Calculated properties

formula & space group & system & theory & remark & result & observed \\
\hline
Al$_3$Ir$_2$Y & P6/mmm & - & BLYP & - & mean density of states in a window of roughly ±0.2 eV centred on E$_F$ 0.556 states/eV per atom & - \\
Ag2ZnSiO4 & Pc & -1.5% biaxial strain in the (001) plane & r2SCAN & - & calculated energy band gap 1.0 eV & - \\
SnIn$_2$ZnP$_4$ & I$\bar{4}$2m & - & PBEsol & - & c$_{33}$ 102.4 GPa; c$_{44}$ 47.66 GPa; VRH Poisson's ratio 0.280; polycrystalline longitudinal sound velocity 5.003 km s⁻¹; transverse acoustic velocity v$_T$ in polycrystalline form 2.765 km s⁻¹; Debye temperature Θ$_D$ from the average sound velocity 318.8 K & - \\
LiNiRhSc & F$\bar{4}$3m & lattice fixed to that of ScRhNiZn & r2SCAN & - & lowest ω$_{opt}$(Γ) (< 0 if imaginary) 146.9 1/cm & - \\
Ga$_2$Rh$_3$Mo & P4/mmm & - & PBEsol & - & mean density of states in a window of roughly ±0.2 eV centred on E$_F$ 0.481 states/eV per atom; Voigt–Reuss–Hill shear modulus 99.85 GPa; modulus of elasticity (Hill average) 263.1 GPa; c$_{11}$ 410.6 GPa; c$_{12}$ 116.9 GPa; c$_{13}$ 206.4 GPa & - \\
rhombohedral lanthanum gallate & - & - & HSE06 & - & calculated energy band gap 5.5 eV & LaGaO3 (orthorhombic perovskite, Pnma): band gap 4.4 eV \\
Zn$_3$MgCsAs$_3$ & Pmm2 & - & HSE06 & - & calculated minimum direct band gap 1.051 eV & - \\
AlGa$_3$PAs$_3$ & Pmm2 & (001) plane strained biaxially by +0.5% & mBEEF & doubtful: the cell may not be fully relaxed & energy relative to the unstrained structure 0.839 meV atom⁻¹; average in-plane stress (σ$_{xx}$ + σ$_{yy}$)/2 (tensile > 0) 0.825 GPa & - \\
PbSn$_2$Ca$_3$Te$_6$ & C2/m & - & HSE06 & - & lowest ω$_{opt}$(Γ) (< 0 if imaginary) -33.53 1/cm & - \\
GaIn$_3$As$_3$Sb & Pm & - & BEEF-vdW & - & volume per atom 30 Å³/atom & - \\
Th$_4$N$_4$BrCl$_3$ & I4mm & - & r2SCAN & - & calculated minimum direct band gap 3.159 eV & - \\
SrLa2SnO6 & R3 & - & HSEsol+SOC & doubtful & directionally averaged hole effective mass (harmonic mean) 1.521 m₀ & - \\